According to DFT-r2SCAN, a rhenium substitutional on titanium (Re_Ti) in cubic Laves phase TiCo₂ (25% Re) has an average DOS within approximately ±0.4 eV of the Fermi level of 0.989 states/eV per atom, a spin polarization around the Fermi energy of -41.18 %, a M_tot per cell of 10.92 μ_B and a largest local spin magnetic moment μ_spin of 1.700 μ_B.
According to DFT-r2SCAN, a neutral Mg interstitial in MgCr5S8 in I-4m2 (28-atom cell) has an average DOS within approximately ±0.4 eV of the Fermi level of 0.151 states/eV per atom, a spin polarization around the Fermi energy of 97.28 %, a M_tot per cell of 34 μ_B and a largest local spin magnetic moment μ_spin of 3.591 μ_B.
At the rVV10 level, I substituting for Se (site 6 of 8) in HfZrTa2Se8 in Cm (1 in 16) shows an average DOS within approximately ±0.4 eV of the Fermi level of 0.428 states/eV per atom.
According to DFT-HSE06, Ni₆AuIn₄Bi in P6̄m2, No. 187 has an average DOS within approximately ±0.4 eV of the Fermi level of 0.353 states/eV per atom.
According to PBEsol+SOC, CrPt6Cu in Fm-3m has an average DOS within approximately ±0.4 eV of the Fermi level of 1.108 states/eV per atom, a largest local spin magnetic moment μ_spin of 2.480 μ_B and a largest absolute orbital contribution to an atom's magnetic moment of 0.092 μ_B.
At the HSE03 level, a neutral vacancy on the nitrogen sublattice (V_N) (site 1 of 4) in ordered Hf₀.₈₇₅Zr₀.₁₂₅N in P1̄, No. 2 (32-atom cell) shows an average DOS within approximately ±0.4 eV of the Fermi level of 0.276 states/eV per atom.
At the DFT-HSE06 level, a palladium substitutional on cobalt (Pd_Co) (site 1 of 5) in FeCo₄ in P6̄m2, No. 187 (12.5% Pd) shows an average DOS within approximately ±0.4 eV of the Fermi level of 0.296 states/eV per atom, a spin polarization around the Fermi energy of -24.96 %, a M_tot per cell of 20.4 μ_B and a largest local spin magnetic moment μ_spin of 3.295 μ_B.
At the TASK level, ZrIrAl₂ in Cmcm, No. 63 shows an average DOS within approximately ±0.4 eV of the Fermi level of 0.424 states/eV per atom.
At the DFT-HSE06 level, the neutral strontium self-interstitial (Srᵢ) in SrPtNiGa₂ in P4/nmm, No. 129 (30-atom cell) shows an average DOS within approximately ±0.4 eV of the Fermi level of 0.405 states/eV per atom.
At the SCAN+rVV10 level, a tungsten substitutional on titanium (W_Ti) in Zr₅Ti₂N₇ in R3̄m, No. 166 (25% W) shows an average DOS within approximately ±0.4 eV of the Fermi level of 0.360 states/eV per atom.
At the DFT-PBEsol level, VRhSb in F4̄3m, No. 216 shows an average DOS within approximately ±0.4 eV of the Fermi level of 0.947 states/eV per atom, a spin polarization around the Fermi energy of 87.31 % and a largest local spin magnetic moment μ_spin of 1.105 μ_B.
According to DFT-r2SCAN, a lead substitutional on silicon (Pb_Si) (5-fold site) in Mg₅Si₃ in I4/mcm, No. 140 (8.33% Pb) has an average DOS within approximately ±0.4 eV of the Fermi level of 0.315 states/eV per atom.
At the DFT-r2SCAN level, EuLaI4 in C2/c (remark: doubtful) shows an average DOS within approximately ±0.4 eV of the Fermi level of 0.356 states/eV per atom.
At the SOGGA level, TiNbIr₂Co₂ in Amm2, No. 38 shows an average DOS within approximately ±0.4 eV of the Fermi level of 0.734 states/eV per atom.
According to DFT-HSE06, a silicon substitutional on aluminum (Si_Al) in MnCo₂Al in P4/mmm, No. 123 (1 in 8) has an average DOS within approximately ±0.4 eV of the Fermi level of 0.514 states/eV per atom, a spin polarization around the Fermi energy of -25.72 %, a M_tot per cell of 40.78 μ_B and a largest local spin magnetic moment μ_spin of 3.524 μ_B.
According to HLE17, Co5Pd3 in I4/mmm has an average DOS within approximately ±0.4 eV of the Fermi level of 0.877 states/eV per atom, a spin polarization around the Fermi energy of -75.73 % and a largest local spin magnetic moment μ_spin of 1.883 μ_B.